Formula & Symmetry & Method & Remark & Net moment [μB per atom] \\
\hline
LiRh6In5 & P2/m & DFT (r2SCAN) & - & 0.00 \\
CuBaN & No. 131 & r2SCAN+rVV10 & - & 0.00 \\
NaLa2CoO6 & P21/c & DFT (r2SCAN) & the magnetic order is undecided & 0.00 \\
TaCuRb$_2$Se$_4$ & No. 70 & r2SCAN+rVV10 & - & 0.00 \\